Formula; Case; Method; Remark; Result
bare Ru(0001); "reaction HfCp(NMe2)3 → C11H22HfN3* + H* (by C-H scission; HfCp(NMe2)3 = (cyclopentadienyl)tris(dimethylamido)hafnium) at a full inhibitor layer of methanesulfonic acid (bound by MeSO3H → CH3SO3* + ½ H2; 5.7 per nm²), less one molecule per cell,, 1.57 nm² cell"; rev-vdW-DF2//r2SCAN+rVV10; "not checked against measurements; the inhibitors move aside, over an unknown barrier"; "transition-state energy (relative to the separated reactants) 0.70 eV; activation barrier (from the adsorbed state) 1.27 eV; shift of the transition-state energy by the inhibitor (inhibited less uninhibited surface, each at its best site) 3.03 eV"
amorphous SiO₂ bearing 4.1 silicon-bound CH₃ groups per square nanometer; Al atom (bonded to O and 2 C, and to O of the surface) of intact adsorbed AlMe2(OiPr), surface coverage 0.69 nm⁻²; r2SCAN+rVV10; one small patch, and a learned potential made the glass; "bond length Al-O 1.85 Å; shortest bond length Al-C 1.92 Å; longest bond length Al-C 1.96 Å; bond length Al-O (to the surface) 1.85 Å; height above the adsorbate-free surface's top heavy atom -1.0 Å"
TiO₂ in its rutile form; (101) film strained 50% of the way to the lattice of WO2, space group P1, the ideal rutile cell's axes, single domain at 0 K and fixed strain; GGA-PBEsol; "the same calculation in r2SCAN+rVV10 missed its lab check; the field probably drives it into or near another form; undoped rutile TiO2 comes out much too soft"; "permittivity between fields of ±1 MV/cm (normal to the film) 435; polarization induced by 1 MV/cm (normal to the film, in the stiffer sense) 37.95 μC/cm²; energy density stored at 1 MV/cm (normal to the film, in the stiffer sense) 19.39 J/cm³"
C at the Σ11 (113)[11̄0] symmetric tilt grain boundary in fcc Ir; interstitial impurity, 1.17 impurity atoms per nm²; r2SCAN + Landauer transport; "this method missed its lab check on pure metals' clean boundaries; may not be converged"; "specific resistance added to the clean boundary's 0.021 fΩ m²; specific resistance 0.307 fΩ m²; mean electron reflection probability 38.5 %; Landauer conductance per area 1.253 ×10¹⁵ S/m²"
gas-phase reaction BMe2(NHtBu) → BMe2(NH2) + Me2C=CH2; -; PBE0-D3(BJ); -; "magnitude of the transition state's imaginary frequency 2038 cm-1; C-H distance in the transition state (breaking bond) 1.313 Å; N-C distance in the transition state (breaking bond) 2.183 Å; N-H distance in the transition state (forming bond) 1.457 Å"
a-Al₂O₃ between two W(110) contacts (6.2 extra O/nm²); "O atom (bonded to 2 Al at 1.84 to 1.85 Å and 1 W at 2.17 Å; 3.1 Å from the defect's centre; 2.2 Å into the amorphous Al2O3 from the electrode's outer plane) at Al on W's site (in the electrode's outer plane) in a stack"; PBEsol ΔSCF on r2SCAN geometries; "atoms' shifts narrowly missed their lab check; one small model of the interface; the stack has a lower, rebuilt form; includes a wider rearrangement of the stack; the oxide's binding energies are probably too high"; core-level O 1s binding energy (from the Fermi level, calibrated to one measured line) 530.75 eV
polar orthorhombic (Pca21) Hf₀.₅Zr₀.₅O₂ with Sr on 3.12% of the cation sites and compensating vacancies on 1.56% of the O sites; film orientation (111), -3% biaxial strain, Zr₁₆Hf₁₅SrO₆₃ simulation cell, one quasi-random structure; r2SCAN+rVV10; not checked against measurements; "lattice constant a 5.194 Å; lattice constant b 4.995 Å; lattice constant c 5.036 Å"
Ba-doped tetragonal (P42/nmc) ZrO₂ with Ba on 3.12% of cation sites and compensating vacancies on 1.56% of O sites; ε_xx = ε_yy = +1% referred to the polar phase's (111) plane, this phase's own lowest-energy orientation, one SQS realization, Zr₃₁BaO₆₃; r²SCAN; "the same calculation in r2SCAN+rVV10 missed its lab check; the tetragonal cell is distorted, and is tetragonal only on average"; energy relative to the polar Pca21 film 20.0 meV per formula unit
a-InGaZnO₄ (low density, 5.24 g/cc); "Zn atom (neighbours O at 1.93, 1.98 and 2.08 Å; H at 1.60 Å; nearest metal Ga at 2.94 Å; 1.6 Å from the defect) at interstitial H (charge -1; as H on metal; nearest metals Zn at 1.6 Å, Zn at 1.7 Å, Ga at 2.7 Å, Zn at 3.1 Å and In at 3.1 Å)"; r²SCAN; "such values missed their lab check; a learned potential made the glass; usually not the lowest form at this charge"; "quadrupole coupling C_Q of ⁶⁷Zn 23.6 MHz; field-gradient asymmetry η 0.55"
In(CH3)3 adsorbed on the clean In₀.₅Ga₀.₅As(110) surface; non-dissociative adsorption, θ = 0.69 nm⁻²; HSE06-D3//r2SCAN+rVV10; "the same calculation in r2SCAN+rVV10 missed its lab check; partly dissociated, with a bond stretched by over 18%; the alloy is an ordered stand-in"; adsorption energy (negative if bound) -1.68 eV
oxygen interstitial (O_i) in amorphous In-Zn oxide with In:Zn = 5:1; averaged over sites, E_F = CBM, ½O₂ reference; HISS; "a learned potential made the glass; not checked against measurements, and a related check on crystals missed"; "formation energy (charge 0) 0.52 eV; formation energy (charge -2) -1.20 eV"
Sn on Ga's site with added F near the interface of amorphous Al2O3 on amorphous InGaZnO4; 0.6 Å into the amorphous InGaZnO4 from interface 1; r²SCAN; "one site in one model; one charge is only metastable; the glass itself may hold the carrier; includes a wider rearrangement of the stack; the same calculation in HSE06 missed its lab check"; transition level above valence band of amorphous InGaZnO4 (+1/0) -0.10 eV